crystal & symmetry & case & functional & remark & result \\
\hline
monoclinic ordered Ge1.5Si1.5N4 & #9 & indium incorporated on the germanium sublattice (InGe) (site 2 of 3), 1-in-6 replacement & mBJ & doubtful & total magnetization of the cell 1 μ_B \\
rhombohedral ordered GaP0.2As0.8 (11-20) & #160 & 4.0 Å thick film & revTPSS & - & E_vac − E_CBM 3.6 eV \\
scheelite-type HfGeO4 (001) & - & 7.9 Å thick film & GGA-PBE & - & average nearest-neighbor distance ⟨dNN⟩ 1.849 Å; height difference between the highest and lowest nuclei in the film 7.093 Å; shortest interatomic distance 1.797 Å \\
ZrPtSi2 & Pmc21 & (010) surface, 13.9 Å film & r²SCAN & - & WF 3.0 eV \\
tetragonal Ti-Re-Fe-Co compound TiReFeCo (110) & #99 & 4.2 Å thick film & PET-OMat-S (machine-learned potential) & - & surface energy σ 2.2 J m⁻² \\
tetragonal Fe-Co-Cu compound Fe2Co3Cu3 & #99 & neutral missing cobalt atom (VCo) (next to 4 Co, 4 Cu and 4 Fe), 32-atom supercell & r²SCAN & - & density of states within about 0.4 eV of the Fermi energy 0.603 states/eV per atom; near-EF spin polarization -56.53 %; total magnetization of the cell 42.59 μ_B; largest on-site spin moment 2.977 μ_B \\
L10 MgIn (110) & - & 14.0 Å thick film & PBE+D3(BJ) & - & WF 3.9 eV \\
trigonal titanium niobium aluminum carbide (Ti3NbAl2C2) & #156 & germanium incorporated on the carbon sublattice (GeC) (next to 6 Ti), with 12.5% germanium & GGA-PBEsol & - & density of states within about 0.4 eV of the Fermi energy 0.427 states/eV per atom \\